Calculated properties

Compound & System & Theory & Remark & new N-Ga bond length in the product [Å] & new H-N bond length in the product [Å] \\
\hline
adsorbate-free GaN(10-10) at an in-plane lattice strain of −3.0% & reaction NH3(g) → NH2* + H* (dissociative adsorption; NH2 goes to the Ga atom and H to the N atom) at two bonded surface atoms (bare Ga and bare N), periodic surface cell, 1.24 nm² & r²SCAN+rVV10 & - & 2.01 & 1.02 \\
clean (10-10)-oriented Al0.5Ga0.5N surface & reaction NH3(g) → NH2* + H* (dissociative adsorption; NH2 goes to the Ga atom and H to the N atom) at two bonded surface atoms (bare Ga and bare N), periodic surface cell, 1.27 nm² & r²SCAN+rVV10 & one random arrangement of the alloy & 1.85 & 1.02 \\